DFT results

We ran r²SCAN on tetragonal lead tungsten oxide(112) and found that its surface energy γ is 0.4 J m-2.